Computed values

Sr-Mg-La compound SrMg4La in F-43m, O_{i}^0 defect, 24-atom cell, from the pure elements; HSE06 (remark: doubtful: it includes the strain energy of another functional's geometry); E_f -4.61 eV
Hf3VC4 in Pm-3m, Y substituting for Hf, 1 in 12; r²SCAN; a-axis lattice constant 4.562 Å; mean dopant-site bond length (CN = 6) 2.348 Å; ΔV_atom/V_atom 1.550 %
BaIr2As2 in I4/mmm, (100) surface, 4.0 Å film; GGA-PBEsol; E_vac − EF 4.41 eV
Pd-Au-Al compound Pd5AuAl6 in P2/m; HSE06 (remark: doubtful: it includes the strain energy of another functional's geometry); formation energy from the elements -0.93 eV per atom
Ta4Re3Ir in Pmmm; LDA; atomic volume 15.8 Å^3/atom
Sc-Pd-Ag-Ga compound ScPd2AgGa2 in P-3m1; GGA-PBEsol; bulk modulus 127 GPa
CuAu-ordered CuInS2 in P-4m2, W substituting for In, 1 in 8; BLYP (remark: doubtful: it includes the strain energy of another functional's geometry); ΔE_sub 1.87 eV
InSb2S4F, Ge_{Sb} defect (5-fold site) in a sheet, 1 in 8; HSE06 (remark: doubtful); ionization potential (IP) 5.94 eV